Formula & Space group & Case & lab value & Method & Remark & Result \\
\hline
Ta3W2Ru & P4/mmm & - & - & optB88-vdW & doubtful: it includes the strain energy of another functional's geometry & formation energy -0.2 eV/atom \\
Fr2Na3I5 (010) & C2/m & 4.9 Å thick layer & - & DFT-r2SCAN & - & electron affinity 1.3 eV \\
ZnSnSbBi (11-20) & R3m & 4.5 Å thick layer & - & r2SCAN+SOC & - & electron affinity 4.2 eV \\
IrPt2Sn4 & R-3m & - & - & DFT-HSE06 & - & density of states within about 0.2 eV of the Fermi level 0.283 states/eV per atom \\
YPt2Ga (11-20) & P63/mmc & 10.8 Å thick layer & - & DFT-r2SCAN & - & work function 3.9 eV \\
SrMnSb2 (100) & P4/nmm & 4.4 Å thick layer & - & DFT-PBEsol & not the ground state & density of states within about 0.2 eV of the Fermi level 0.450 states/eV per atom; spin polarisation near the Fermi level -25.06 %; largest spin moment on one atom 3.440 μB \\
monoclinic zinc molybdenum oxide (001) & - & 7.3 Å thick layer & - & DFT-HSE06 & - & mean distance to the nearest neighbour 1.798 Å; distance between the film's outermost nuclei 7.019 Å; shortest distance between two atoms 1.706 Å \\
iron monosilicide & - & thin (110)-oriented layer, ca. 14 Å thick, outermost iron exchanged for ruthenium & - & DFT-r2SCAN & - & work function 4.9 eV \\
cesium magnesium triiodide & P63/mmc & Te incorporated on the I sublattice (TeI), 1 out of 18 & - & PET-OMat-S (machine-learned potential) & - & substitution energy 2.0 eV \\
perovskite zinc metagermanate (001) & Pnma & 5.0 Å thick layer & - & PET-OMAD-S (machine-learned potential) & - & surface energy 1.1 J/m2 \\
Pd2Ni & Immm & - & - & DFT-HSE06 & - & magnetic moment 0.6 μB/atom \\
La3Pd3Ag3Al5Ga & P2 & far pair & - & DFT-PBEsol & - & density of states within about 0.4 eV of the Fermi level 0.662 states/eV per atom; interaction energy of the pair (negative for attraction) 0.011 eV \\
TiCr2Mn & F-43m & - & - & AM05 & - & density of states within about 0.4 eV of the Fermi level 0.727 states/eV per atom \\
AlSeAt & C2/m & neutral interstitial At (At_i), 36-atom supercell & - & HSE06+D3(BJ) & doubtful & calculated widest gap near the Fermi level 0.863 eV; calculated gap between filled and empty levels 0.863 eV \\
Rb2VCl4Br2 & I4/mmm & - & - & DFT-PBEsol & - & elastic constant C13 10.22 GPa; elastic constant C33 17.64 GPa; elastic constant C44 8.69 GPa; largest spin moment on one atom 0.979 μB; Poisson's ratio (Hill average) 0.294; longitudinal speed of sound in a polycrystal 2.513 km/s \\
SrZn2Al6 & P4/mmm & K substituting for Sr, 1 in 4 & - & DFT-PBEsol & - & substitution energy 1.6 eV \\
Rh2ZnGe & P4/mmm & - & - & BEEF-vdW & doubtful: it includes the strain energy of another functional's geometry & formation energy -0.4 eV/atom \\
LaIrSn3 (100) & I4mm & 9.5 Å thick layer & - & optB88-vdW & doubtful & density of states within about 0.2 eV of the Fermi level 0.462 states/eV per atom \\
TaMo4Si3 & C2/c & neutral Mo vacancy, 32-atom cell, from the pure elements & - & DFT-r2SCAN & - & formation energy 2.3 eV \\
In4GaAsSb4 (11-20) & R3m & 4.5 Å thick layer & - & DFT-r2SCAN & - & ionization potential 5.1 eV \\
Ni2InTe & Pbcm & - & - & DFT-HSE06 & - & density of states within about 0.4 eV of the Fermi level 0.430 states/eV per atom \\
zinc-blende magnesium selenide & - & - & band gap 4.05 eV (zinc blende, 300 K) & evGW0@r2SCAN & - & calculated widest gap near the Fermi level 4.372 eV; calculated gap between filled and empty levels 4.372 eV \\
LaY2In (100) & I-4m2 & 4.8 Å thick layer & - & r2SCAN+SOC & - & density of states within about 0.2 eV of the Fermi level 1.332 states/eV per atom \\
Pt2NiCu5 (11-20) & R3m & 5.3 Å thick layer & - & DFT-PBEsol & - & density of states within about 0.2 eV of the Fermi level 0.762 states/eV per atom; spin polarisation near the Fermi level -50.68 %; largest spin moment on one atom 0.741 μB \\
CsMg4P2As & P4/mmm & Ge substituting for As, 1 in 4 & - & mBJ & - & net spin moment of the cell 1 μB; largest spin moment on one atom 0.197 μB \\
Cs4PdPtTe4 & C2/m & - & - & PET-OMAD-S (machine-learned potential) & - & volume 37 Å³/atom \\
CoTeBr & C2/m & - & - & rVV10 & - & calculated smallest direct gap 0.355 eV \\
SnGe5 & P63mc & As incorporated on the Ge sublattice (AsGe) (site 4 of 5), 1 out of 40 & - & DFT-r2SCAN & - & lattice constant a 4.124 Å; lattice constant c 20.33 Å; mean distance from the doped site to its 4 nearest neighbours 2.554 Å; change in volume per atom 0.318 % \\
Cu2B2S3Se & C2 & P incorporated on the S sublattice (PS) (site 2 of 2), 1 out of 12 & - & r2SCAN+rVV10 & - & substitution energy 1.2 eV \\
tungsten diboride & R-3m & - & - & PET-OMat-S (machine-learned potential) & - & formation energy -0.3 eV/atom \\
SnGeSi4 & P3m1 & In incorporated on the Ge sublattice (InGe) (next to 1 Ge and 3 Si), 1 out of 6 & - & optB86b-vdW & doubtful: it includes the strain energy of another functional's geometry & substitution energy 0.5 eV \\
Ni7In3 & C2/m & - & - & DFT-r2SCAN & - & formation energy 0.0 eV/atom \\